First-principles data

r2SCAN run on rutile GeO₂ [P4₂/mnm], fluorine–silicon complex (F_O–Si_Ge), charge +1 (remark: such values missed their lab check) finished: initial-state O 1s core-level shift ΔE_B with respect to the perfect crystal for the atom at 3.5 Å from the defect centre = 0.69 eV, O 1s ΔBE (initial state, defective minus perfect crystal, 2-atom average at 4.6 Å from the defect center) = 0.45 eV
HSE06 run on O interstitial at the a-SiO₂/a-InGaZnO₄ interface, structural model 2, 5.2 Å into the amorphous InGaZnO4 from interface 2, bonded to 1 O at charge +2, bonded to 1 Si + 2 Zn at charge -2 (remark: one site in one model; the glass itself may hold the carrier; its depth differs with its charge; this method missed its lab check; includes rebonding) finished: vertical transition level relative to the a-InGaZnO₄ valence band maximum, q = +2 → +1 = 2.85 eV, reorganisation energy released in charge state +1 after vertical charge transition from +2 = 2.21 eV, configuration coordinate displacement ΔQ for the +2/+1 transition = 7.0 amu^½ Å
ωB97M-V/SMD//B3LYP-D4 with 12 explicit outer waters run on monocation [Pt(C₂H₈N₂)(OH)(H₂O)]⁺ in water solution, square planar, singlet, ligand bound by 2 amine N; ligand, in any protonation state: ethylenediamine finished: combined IAO charge of all outer-sphere H2O molecules = 0.12 e
rev-vdW-DF2 run on decomposition of surface-bound SiHOC(CH₃)(CHC(CH₃)(O)) to adsorbed acetylacetonate and adsorbed SiH on rhodium (100), acac: acetylacetonate (remark: not checked against measurements) finished: energy change of the surface reaction, each species adsorbed on its own = -0.36 eV
RPBE//rev-vdW-DF2 run on the reaction CH3C(O)O* → CH3CO* + O* on Pt(111) finished: forward activation barrier from the adsorbed reactant = 1.81 eV
DD-PBE0 on HSE06 geometries run on HfZrO4 [Pc], Sr on Hf's site next to a vacancy of O, polar orthorhombic phase, Hf and Zr in alternate (001) planes, charge -1, spin 1/2, on the O site with 2 Hf and 1 Zr at a mean 2.11 Å, about C1 symmetry, nucleus: O with 2 Hf at 2.12 to 2.24 Å and 2 Zr at 2.15 to 2.21 Å, 2.21 Å from the atom with the most spin finished: isotropic ¹⁷O HFCC = -11.9 MHz, axial component of the ¹⁷O hyperfine tensor, (A∥ − A_iso)/2 = -1.53 MHz, nuclear quadrupole coupling constant of ¹⁷O = -1.22 MHz, net spin within the atom's Voronoi cell = 0.012 electrons
DD-PBE0 on HSE06 geometries run on α-Al₂O₃ [R-3c], nitrogen–yttrium complex (N_O–Y_Al), charge 0, spin 1/2, about C1 symmetry, nucleus: O with 3 Al at 1.81 to 1.96 Å and 1 Y at 2.06 Å, 4.22 Å from the atom with the most spin finished: isotropic ¹⁷O HFCC = -4.18 MHz, axial component of the ¹⁷O hyperfine tensor, (A∥ − A_iso)/2 = -2.19 MHz, nuclear quadrupole coupling constant of ¹⁷O = 3.09 MHz, net spin within the atom's Voronoi cell = 0.011 electrons
r2SCAN+rVV10 run on clean W(110), surface W atom (bonded to 10 W, and to W and Cl of the adsorbate; 0.1 Å above the adsorbate-free surface's top heavy atom; one of 4 alike) beside the adsorbed product of the step WCl4* → WCl3* + Cl* (earlier: WCl5 dissociates at its bond to Cl), coverage 0.88 per nm² (remark: the product may have lower forms) finished: shortest W–W bond length = 2.74 Å, maximum bond distance r_max(W–W) = 3.21 Å, W–W bond distance to the adsorbed species = 2.56 Å, r(W_surf–Cl_ads) = 2.63 Å